Crystal & Symmetry & Functional & Result \\
\hline
ThRu2 & Fd-3m & r2SCAN & mean Bader charge (Th) 1.46 e; mean Bader charge (Ru) -0.73 e \\
AgAu2F8 & P21/c & r2SCAN & mean Bader charge (Ag) 1.31 e; mean Bader charge (Au) 1.59 e; mean Bader charge (F) -0.56 e \\
Cs$_{3}$KCd$_{2}$Pb$_{2}$ & Pm & r2SCAN & mean Bader charge (Cs) 0.65 e; mean Bader charge (K) 0.73 e; mean Bader charge (Cd) -0.26 e; mean Bader charge (Pb) -1.09 e \\
HfTiCl6 & P-31c & r²SCAN+U+rVV10 & mean Bader charge (Hf) 2.48 e; mean Bader charge (Ti) 1.56 e; mean Bader charge (Cl) -0.67 e \\
NaCdAsO4 & Pnma & r2SCAN & mean Bader charge (Na) 0.88 e; mean Bader charge (Cd) 1.40 e; mean Bader charge (As) 2.78 e; mean Bader charge (O) -1.27 e \\
Cs$_{2}$PaF$_{7}$ & C2/c & r2SCAN & mean Bader charge (Cs) 0.94 e; mean Bader charge (Pa) 3.32 e; mean Bader charge (F) -0.74 e \\
Bi$_{10}$Mo$_{3}$O$_{24}$ & C2 & r2SCAN & mean Bader charge (Bi) 1.98 e; mean Bader charge (Mo) 2.71 e; mean Bader charge (O) -1.16 e \\
Ag$_{2}$AsO$_{4}$ & Fddd & r2SCAN & mean Bader charge (Ag) 0.90 e; mean Bader charge (As) 2.76 e; mean Bader charge (O) -1.14 e \\
C$_{4}$H$_{4}$N$_{4}$Cl$_{2}$ & P2$_{1}$/c & r²SCAN+rVV10 & mean Bader charge (C) 0.94 e; mean Bader charge (H) 0.46 e; mean Bader charge (N) -1.29 e; mean Bader charge (Cl) -0.23 e \\
Ba$_{2}$Au$_{3}$Ga$_{4}$Sb & P-4m2 & r2SCAN & mean Bader charge (Ba) 1.29 e; mean Bader charge (Au) -1.06 e; mean Bader charge (Ga) 0.25 e; mean Bader charge (Sb) -0.40 e \\
Ba2YV2F11 & P32 & r²SCAN+U & mean Bader charge (Ba) 1.74 e; mean Bader charge (Y) 2.38 e; mean Bader charge (V) 1.61 e; mean Bader charge (F) -0.83 e \\
C$_{5}$H$_{9}$N$_{2}$O$_{8}$Y & C222$_{1}$ & r²SCAN+rVV10 & mean Bader charge (N) -1.34 e; mean Bader charge (H) 0.28 e; mean Bader charge (Y) 2.37 e; mean Bader charge (C) 1.64 e; mean Bader charge (O) -1.30 e \\
SrNiCuSi$_{2}$ & I-4m2 & r2SCAN & mean Bader charge (Sr) 1.35 e; mean Bader charge (Ni) -0.43 e; mean Bader charge (Cu) -0.30 e; mean Bader charge (Si) -0.31 e \\
TlPdUSe$_{3}$ & Cmcm & r²SCAN+rVV10 & mean Bader charge (Tl) 0.56 e; mean Bader charge (Pd) -0.10 e; mean Bader charge (U) 1.92 e; mean Bader charge (Se) -0.79 e \\
YCrTeO$_{6}$ & P-31c & r²SCAN+U & mean Bader charge (Y) 2.36 e; mean Bader charge (Cr) 1.89 e; mean Bader charge (Te) 3.44 e; mean Bader charge (O) -1.28 e \\
Th$_{4}$CmO$_{10}$ & I4/mmm & r2SCAN & mean Bader charge (Th) 2.77 e; mean Bader charge (Cm) 2.35 e; mean Bader charge (O) -1.34 e \\
AgTa$_{4}$Te$_{8}$ & R-3m & r²SCAN+rVV10 & mean Bader charge (Ag) 0.22 e; mean Bader charge (Ta) 1.29 e; mean Bader charge (Te) -0.67 e \\
C10H12N2O4S & P-1 & r²SCAN+rVV10 & mean Bader charge (C) 0.56 e; mean Bader charge (H) 0.14 e; mean Bader charge (O) -1.20 e; mean Bader charge (N) -1.30 e; mean Bader charge (S) 0.15 e \\
CrSnF$_{5}$ & Immm & r²SCAN+U & mean Bader charge (Cr) 2.08 e; mean Bader charge (Sn) 1.73 e; mean Bader charge (F) -0.76 e \\
Zn$_{3}$Ga$_{2}$Cr$_{12}$S$_{24}$ & I-4m2 & r2SCAN & mean Bader charge (Zn) 0.98 e; mean Bader charge (Ga) 1.34 e; mean Bader charge (Cr) 1.42 e; mean Bader charge (S) -0.94 e \\
RhP$_{3}$O$_{9}$ & Cc & r2SCAN & mean Bader charge (Rh) 1.62 e; mean Bader charge (P) 3.90 e; mean Bader charge (O) -1.48 e \\
Na4Zr2TiO4(CO3)4 & C2/c & r2SCAN & mean Bader charge (Na) 0.90 e; mean Bader charge (Zr) 2.71 e; mean Bader charge (Ti) 2.38 e; mean Bader charge (C) 2.36 e; mean Bader charge (O) -1.30 e \\
SiO$_{2}$ & P6$_{3}$22 & r2SCAN & mean Bader charge (Si) 3.37 e; mean Bader charge (O) -1.69 e \\
C10H8Br2CuI2N2 & C2/c & r²SCAN+rVV10 & mean Bader charge (N) -1.32 e; mean Bader charge (H) 0.10 e; mean Bader charge (Cu) 0.92 e; mean Bader charge (C) 0.17 e; mean Bader charge (I) 0.18 e; mean Bader charge (Br) -0.56 e \\